When Nb₃SeBr₆Cl (P3m1) is calculated with r2SCAN+rVV10, the computed E_gap is 0.9 eV. When Ni₃Sc₂Ge (P6₃/mmc) is calculated with r²SCAN, the maximum ρλ over the transport axes is 26.6 ×10⁻¹⁶ Ω m².